DFT-HSE06 run on orthorhombic RbTlI2Br2 (Pnna) finished: magnetic moment = 0.00 μB per atom
DFT-r2SCAN run on orthorhombic TiNi2Si2Bi (Pmmm) (remark: the magnetic order is undecided) finished: magnetic moment = 0.04 μB per atom
DFT-r2SCAN run on orthorhombic Li8Ba4Fe4Al4As11P (Cmm2) finished: magnetic moment = 0.00 μB per atom
r2SCAN+U run on monoclinic CoPdZrO6 (Pc) (remark: the magnetic order is undecided) finished: magnetic moment = 0.11 μB per atom
DFT-r2SCAN run on monoclinic Si6B7P7H36 (C2) finished: magnetic moment = 0.00 μB per atom
r2SCAN+rVV10 run on monoclinic MgCoSb6 (C2/m) finished: magnetic moment = 0.00 μB per atom
DFT-r2SCAN run on cubic ZrCoNi4 (F-43m) finished: magnetic moment = 0.44 μB per atom
DFT-r2SCAN run on rhombohedral Rb2GeIr3O12 (R-3m) finished: magnetic moment = 0.00 μB per atom
DFT-r2SCAN run on Ag2ZnSiO4 (Pc) finished: magnetic moment = 0.00 μB per atom
r2SCAN+rVV10 run on CrP2N5 (Imm2) finished: magnetic moment = 0.00 μB per atom
DFT-r2SCAN run on LaMgNiN3 (C2/m) finished: magnetic moment = 0.00 μB per atom
DFT-r2SCAN run on LiReO4 (F-43m) finished: magnetic moment = 0.00 μB per atom
r2SCAN+rVV10 run on Fe3Zn3As4 (Pmc21) finished: magnetic moment = 0.00 μB per atom
DFT-r2SCAN run on hexagonal MgBe2AlP3 (P6_3) finished: magnetic moment = 0.00 μB per atom
DFT-r2SCAN run on orthorhombic calcium orthosilicate (Pbcm) finished: magnetic moment = 0.00 μB per atom
r2SCAN+rVV10 run on trigonal BaCa2P2 (P-3m1) finished: magnetic moment = 0.00 μB per atom